Computed values

Within r2SCAN+U, Fe4Ti2O9 (#9) is found to have a net magnetization of 0.0 μ_B/atom.
Within r2SCAN+rVV10, MnHfI6 (#163) is found to have a theoretical density of 5.54 g/cm³, an energy above the convex hull of competing phases of -10 meV atom⁻¹ and a cohesive energy (E_coh) of 3.31 eV/atom.
Sc2BiSe (P-6m2) was studied in r2SCAN+rVV10, where its theoretical density equals 6.58 g/cm³, its energy above the convex hull of competing phases equals 66 meV atom⁻¹, its cohesive energy (E_coh) equals 4.72 eV/atom and its N(EF) equals 0.49 per eV per atom.
Within Boltzmann equation in the hybrid HSE06, Cu2ZnSnSeS3 (#8) (temperature: 300) is found to have a mean phonon thermal conductivity at 300 K from Boltzmann transport with the HSE06 hybrid functional of 7.38 W/mK, a lattice thermal conductivity along the least conductive direction at 300 K (BTE, HSE06) of 6.59 W/mK, a highest-to-lowest directional ratio of lattice thermal conductivity κl at 300 K obtained by solving the BTE with HSE06 of 1.31, an average phonon linewidth-to-frequency ratio at 300 K from the Boltzmann transport equation with HSE06 of 2.63 % and a relative weight of the Wigner coherence term in κ_lat at 300 K (BTE with the HSE06 hybrid functional) of 1.60 %.
Within DFT-r2SCAN, the (211) surface of Ga4GeSb2Te (I-42m) is found to have an E_surf of 0.7 J m-2.
The (110) surface plane of Zn2TlSb2 (#108) was studied in DFT-r2SCAN, where its E_surf equals 0.3 J m-2.
sulvanite-type Cu3TaS4 (P-43m) was studied in DFT-r2SCAN, where its theoretical density equals 5.01 g/cm³, its energy above the convex hull of competing phases equals -64 meV atom⁻¹ and its cohesive energy (E_coh) equals 4.65 eV/atom.
Within DFT-r2SCAN, LaTi2N2 (#71) is found to have a net magnetization of 0.0 μ_B/atom.